## ZrTiC (F-43m)
r2SCAN meta-GGA results
magnetic moment per atom: 0.0 Bohr magnetons per atom

## Ga4Se3S (P63mc)
the study of doping limits (r²SCAN+rVV10, against HSE06's band edges) results
p-type Fermi-level pinning energy above the valence-band maximum: -0.98 eV

## La6Cu5Sb8 (P2221), (012) surface
r2SCAN meta-GGA results
surface energy per unit area: 1.0 J m-2

## cubic perovskite RbMgF3 (Pm-3m)
r2SCAN meta-GGA results
bulk modulus B: 76 GPa

## Ag2Te2Se (R-3m), neutral vacant silver site (Va_Ag)
r²SCAN+rVV10 results
vacancy-induced Δμ_tot: 0.00 μB

## Zn24Be7PtTe32 (C2)
HSEsol results
E_compound − E_competing phases: 48 meV/atom

## Al4Si3P8 (P3m1)
r2SCAN meta-GGA results
r2SCAN electronic dielectric constant: 9.10

## Cs15CuPd8I16Cl32 (Cm)
HSEsol results
theoretical E_g: 1.8 eV